Calculated properties

Task: estimate the DFT (PBEsol) result for the band of the skeletal bend at N bonded to two C and Hf (mixed with the skeletal bend at Hf bonded to three N and Si; the 3rd highest in wavenumber of 3 such; 2 modes per cell) at the reacting site after the step Si-H* + Hf(NEt2)4 → Si-Hf(NEt2)3* + HNEt2 on H-saturated Si(100)-2×1 (two H per dimer, one on each Si) (1.2 nm² surface cell) (remark: not checked against measurements; the product may have lower forms; rough, from few k-points).
Answer: total in-plane IR intensity per cell (both components added) 5.8 km/mol

Task: estimate the DFT (PBEsol) result for the band of the C-C stretch of CH3 bonded to C (the lower in wavenumber of 2 such; 2 modes per cell) at the reacting site after the step O-H* + SiMe3(NEt2) → O-SiMe2(NEt2)* + CH4 on a-SiO2 terminated by OH at an areal density of 4.1 nm⁻² (1.5 nm² surface cell) (remark: not checked against measurements; one small patch, and a learned potential made the glass; the product may have lower forms).
Answer: infrared intensity per cell for polarization perpendicular to the surface 0.4 km/mol

Task: estimate the DFT (PBEsol) result for the band of the N-H stretch of NH bonded to two Si (2 modes per cell) on amorphous Si3N4 with 4.3 F and 4.3 NH per nm² (1.2 nm² surface cell) (remark: not checked against measurements; one small patch, and a learned potential made the glass).
Answer: infrared intensity per cell for polarization perpendicular to the surface 37 km/mol

Task: estimate the DFT (PBEsol) result for the band of the In-O stretch of OH bonded to Ga and In (mixed with the Ga-O stretch of OH bonded to Ga and In; one mode per cell) at the reacting site after the step O-H* + AlMe3 → O-AlMe2* + CH4 on a-InGaZnO4 terminated by OH at an areal density of 6.9 nm⁻² (1.2 nm² surface cell) (remark: not checked against measurements; one small patch, and a learned potential made the glass; the product may have lower forms; less sure, as it couples to atoms that were held).
Answer: infrared intensity per cell for polarization perpendicular to the surface 1.9 km/mol